We ran RPBE//rev-vdW-DF2 on Ir(EtCp)(cod) adsorbed on Ir(211) precovered with 7.7 CO per nm² (1.82 nm² cell, cod: 1,5-cyclooctadiene) (remark: the same calculation in rev-vdW-DF2 missed its lab check on clean surfaces) and found that its adsorption energy (negative if bound) is 0.78 eV.

When MoI4 adsorbed on the silicon-terminated (112) face of tetragonal MoSi2 already covered with 8.1 chlorine atoms per square nanometer (slab area 1.24 × 10⁻¹⁴ cm² per cell) is calculated with optB88-vdW//rev-vdW-DF2 (remark: the same calculation in rev-vdW-DF2 missed its lab check on clean surfaces; the surface itself rearranges; it may split as it lands; the layer has a lower arrangement that the search missed; may include a further rebuilding of the surface), the adsorption energy (negative if bound) is -0.78 eV.

When SiMe4 adsorbed on Si(111), with one Cl on each top Si atom (coverage 0.87 per nm², intact) is calculated with ωB97M-V//r2SCAN+rVV10 (remark: not checked against measurements), the adsorption energy (negative if bound) is -0.34 eV.

We ran rev-vdW-DF2 on HCHO adsorbed on Mo(110) precovered with 8.9 Cl per nm² (1.12 nm² cell) (remark: this method missed its lab check on clean surfaces; the layer rearranges into a higher form than its reference, and a lower one may exist) and found that its adsorption energy (negative if bound) is -0.69 eV and its change in adsorption energy from the clean surface (positive if weaker) is 1.71 eV.

When CH4 adsorbed on hydroxylated α-Al2O3(0001), with 5.1 terminal OH and 5.1 bridging OH per nm² (coverage 0.73 per nm², intact) is calculated with ωB97M-V//r2SCAN+rVV10 (remark: not checked against measurements), the adsorption energy (negative if bound) is -0.16 eV.

We ran RPBE-D3//r2SCAN+rVV10 on hexafluoroacetylacetone (enol) adsorbed on bare wurtzite ZnO(10-10) (coverage 0.75 per nm², intact) (remark: not checked against measurements; at best metastable, as a reacted form is lower in r2SCAN+rVV10) and found that its adsorption energy (negative if bound) is -1.36 eV.

We ran r2SCAN+rVV10//rev-vdW-DF2 on Ta(CH3)3Cl2 adsorbed on Cl-precovered (7.9 nm⁻²) Si-terminated TaSi2(10-12) (slab area 1.53 × 10⁻¹⁴ cm² per cell) (remark: the same calculation in rev-vdW-DF2 missed its lab check on clean surfaces; the surface itself rearranges; the layer rearranges into a lower form than its reference; may include a further rebuilding of the surface) and found that its adsorption energy (negative if bound) is -0.46 eV.

We ran rev-vdW-DF2 on AlHBr2 on Al-terminated D0₂₃-ZrAl3(110) (remark: this method missed its lab check) and found that its adsorption energy (negative if bound) is -2.34 eV and its formation energy (against Al(s), HBr(g) and H2(g)) is -3.98 eV.

When CH3CH2OH adsorbed on Rh(111) precovered with 1.9 (Cp) per nm² (1.57 nm² cell) is calculated with optB88-vdW//rev-vdW-DF2 (remark: the same calculation in rev-vdW-DF2 missed its lab check on clean surfaces), the adsorption energy (negative if bound) is -0.72 eV.

When AsH3/bixbyite-In2O3(111) (clean surface) (intact molecule, surface coverage 0.56 nm^-2) is calculated with r2SCAN+rVV10 (remark: not checked against measurements; at best metastable, as a reacted form is lower in r2SCAN+rVV10), the adsorption energy (negative if bound) is -0.61 eV.

We ran RPBE//rev-vdW-DF2 on HCOOH adsorbed on Ru(0001) precovered with 11.8 F per nm² (1.02 nm² cell) (remark: the same calculation in rev-vdW-DF2 missed its lab check on clean surfaces) and found that its adsorption energy (negative if bound) is -0.49 eV and its change in adsorption energy from the clean surface (positive if weaker) is -0.31 eV.

When Al(CH3CH(CH2)CH3)2(dmap) adsorbed on Al-terminated NiAl(100) (dmap: 1-dimethylamino-2-propoxide) is calculated with rev-vdW-DF2 (remark: this method missed its lab check), the adsorption energy (negative if bound) is -2.61 eV and the formation energy (against Al(s), CH4(g), H2O(g), NH3(g) and H2(g)) is 5.47 eV.

We ran RPBE//rev-vdW-DF2 on Si2H6 on the Si-terminated PtSi(011) surface (axes b < a < c) with a precoverage of 15.8 Si per nm² (slab area 1.58 × 10⁻¹⁴ cm² per cell) (remark: the same calculation in rev-vdW-DF2 missed its lab check on clean surfaces; the search may have missed a lower arrangement of the layer) and found that its adsorption energy (negative if bound) is 0.23 eV and its change in adsorption energy from the clean surface (positive if weaker) is 0.01 eV.

When CO adsorbate on delta-Ni2Si(100) indexed with b < a < c, Ni termination, precovered with Si at 15.3 nm⁻² (slab area 1.05 × 10⁻¹⁴ cm² per cell) is calculated with optB88-vdW//rev-vdW-DF2 (remark: the same calculation in rev-vdW-DF2 missed its lab check on clean surfaces; the surface itself rearranges), the adsorption energy (negative if bound) is -0.72 eV and the change in adsorption energy from the clean surface (positive if weaker) is 1.06 eV.

When RuCp2 adsorbed on AlN(10-10), with one NH2 on each top Al and one H on each top N (intact molecule, surface coverage 1.08 nm^-2) is calculated with ωB97M-V//r2SCAN+rVV10 (remark: not checked against measurements), the adsorption energy (negative if bound) is -0.67 eV.

When Co(EtCp)2 adsorbed on Si-terminated CoSi2(111) precovered with 4.0 CH3 per nm² (slab area 1.49 × 10⁻¹⁴ cm² per cell) is calculated with RPBE//rev-vdW-DF2 (remark: the same calculation in rev-vdW-DF2 missed its lab check on clean surfaces; includes a transfer of charge that depends on the cell, and is probably overstated), the adsorption energy (negative if bound) is 0.31 eV and the change in adsorption energy from the clean surface (positive if weaker) is 0.88 eV.